{"compound": "Cu(100) with no preadsorbed species", "system": "band of the symmetric N-C stretch of CH3 bonded to N (one mode per cell) at the reacting site after the step SiMe3(NMe2) → SiMe3* + NMe2*, A_cell = 1.0 nm²", "method": "rev-vdW-DF2", "remark": "such values missed their lab check in r2SCAN+rVV10; the product may have lower forms", "harmonic wavenumber [cm-1]": 899}
{"compound": "beta-gallium oxide", "space_group": "C2/m, #12", "system": "pair made of In on the Ga site and Li on the Ga site, charge -1, spin 1/2, on the Ga site with 4 O at a mean 1.84 Å and the Ga site with 6 O at a mean 2.00 Å, about C1 symmetry, nucleus: O with 2 Ga at 1.78 to 1.84 Å and 1 Li at 1.83 Å, 2.77 Å from the atom with the most spin", "method": "r2SCAN on HSE06 geometries", "quadrupole coupling eQVzz/h of ¹⁷O [MHz]": -4.91, "net spin on the atom (in its Voronoi cell) [electrons]": 0.104}
{"compound": "amorphous Si₂N₂O surface with 1.7 NH₂/nm², 3.4 OH/nm² and 3.4 NH/nm²", "system": "etch step (*O)2Si(OH)2 + H2O(g) → (*O)Si(OH)3 + *OH (H2O breaking the Si-O back bond; once the site has reacted with 1 H2O), Si site, reactant r(Si-O) = 1.60, 1.63, 1.63, 1.63 Å, rupture of the 1.60 Å bond, A_cell = 1.18 nm²", "method": "r2SCAN+rVV10", "remark": "its edge-sharing tetrahedra may be unusually reactive; one patch of a glass that a learned potential made; one site of one small amorphous model; the surface is metastable, as it has a lower form", "length of the new Si-O bond in the product [Å]": 1.62, "length of the new O-H bond in the product [Å]": 0.97}
{"compound": "a shorted capacitor of polar (Pca21) HfO2 (001) between W(110) electrodes", "system": "8 cation planes thick, bcc W strained to fit the film, abrupt single-domain model, polarization counted from cubic fluorite, with 1 O added for each outermost cation at its top interface, polarized away from the top interface", "method": "PBEsol on r2SCAN+rVV10 geometries", "remark": "not checked against measurements", "out-of-plane electric field in the film (negative if it opposes the polarization) [MV/cm]": 1.2}
{"compound": "gas-phase reaction Hf(CH3)2Cp2 + HOSiH2OSiH2OH → Hf(OSiH2OSiH2OH)(CH3)2Cp + CpH", "system": "path: direct proton transfer from the second OH; second reactant: a molecular model of a pair of neighbouring silanols; surface modeled: silica", "method": "transition-state theory with Eckart tunneling on ωB97M-V//ωB97X-D3(BJ)", "remark": "not checked against measurements; part of the path wasn't followed, so the barrier may be higher", "log10 of the rate constant in cm³ molecule⁻¹ s⁻¹ (100 °C, high-pressure limit)": -24.1, "log10 of the rate constant in cm³ molecule⁻¹ s⁻¹ (200 °C, high-pressure limit)": -22.8, "log10 of the rate constant in cm³ molecule⁻¹ s⁻¹ (300 °C, high-pressure limit)": -21.8, "log10 of the rate constant in cm³ molecule⁻¹ s⁻¹ (400 °C, high-pressure limit)": -21.1}
{"compound": "α-alumina", "system": "pair made of C on the O site and Ca on the Al site, charge 0, spin 1/2, about C1 symmetry, nucleus: C with 1 O at 1.51 Å, 3 Al at 1.91 to 2.14 Å and 1 Ca at 2.31 Å, part of the defect and with the most spin", "method": "DD-PBE0 on HSE06 geometries", "remark": "this charge is never the stable one", "isotropic ¹³C hyperfine coupling a [MHz]": 59.7, "axial ¹³C hyperfine coupling b (A∥ = a + 2b) [MHz]": 68.6, "net spin on the atom (in its Voronoi cell) [electrons]": 0.646}
{"compound": "SiF₃CH₃* → CH₃* + SiF₃* on Si-terminated Mo₅Si₃(110)", "method": "RPBE//rev-vdW-DF2", "remark": "not checked against measurements", "reaction energy (each species adsorbed separately) [eV]": 0.15}
{"compound": "bixbyite indium oxide", "space_group": "Ia-3, #206", "system": "Li on the In site, charge 0, C2 symmetry, local vibrational mode: the 3rd highest of 3, in a phonon gap", "method": "r²SCAN", "remark": "its lab check passed, but had no case like this; may lie within the host's longitudinal optical band", "harmonic wavenumber [cm-1]": 272, "harmonic wavenumber (80-site cell, one k-point) [cm-1]": 266, "harmonic wavenumber (⁶Li in place of ⁷Li at the defect's Li) [cm-1]": 272, "harmonic wavenumber (¹⁸O in place of ¹⁶O at the defect's O) [cm-1]": 269}
{"compound": "gas-phase dissociation BMe3(NMe3) → BMe3 + NMe3", "method": "CCSD(T)//ωB97X-D3(BJ)", "remark": "not checked against measurements", "bond dissociation energy at 0 K [eV]": 0.77}
{"compound": "Mo(110), with half a layer of O in threefold hollows (2×1)", "system": "surface Mo atom (bonded to O and 10 Mo, and to Cl of the adsorbate; 1.1 Å below the adsorbate-free surface's top heavy atom; one of 3 alike) beside intact adsorbed WCl5, coverage 0.89 per nm²", "method": "RPBE ΔSCF on r2SCAN+rVV10 geometries", "remark": "its lab check passed, but had no case like this; partly dissociated, with a bond stretched by over 18%; at best metastable, as a reacted form is lower", "core-level Mo 3d5/2 binding energy (from the Fermi level, calibrated to one measured line) [eV]": 228.04, "core-level Mo 3d5/2 binding-energy shift (relative to the substrate's own line) [eV]": 0.15}
{"compound": "Ni", "space_group": "Fm-3m", "system": "free-standing 0.59 nm diameter [100] nanowire, 9 atoms per repeat, 300 K, current along the wire", "method": "RPBE on rescaled PBEsol geometries", "remark": "not checked against measurements", "ballistic conductance [G₀]": 4.37, "ballistic conductance per cross-sectional area [×10¹⁵ S/m²]": 1.19, "ratio to the bulk's ballistic conductance per area": 0.676, "ratio to the bulk's conductivity (at the same constant relaxation time)": 0.736, "share of the ballistic conductance in the majority spin channel [%]": 46}
{"compound": "an O vacancy near the interface of HfO2/SiO2 on Si(001) (model 2)", "system": "0.6 Å into the amorphous SiO2 from interface 3, the second interface of SiO2 with HfO2, at a site bonded to 1 Hf + 1 Si", "method": "TASK", "remark": "one site in one model; shallow levels aren't counted", "stable charge across the gap of Si [e]": 0.00}